At the PBEsol level, substitutional Mn on the Fe site in skutterudite EuFe4P12 (on 1 of 8 sublattice sites) shows a substitutional energy of 0.8 eV.

According to HSE06, substitutional S on the O site in Li2O in P42/mnm (on 1 of 8 sublattice sites) (remark: doubtful) has a substitutional energy of 2.3 eV.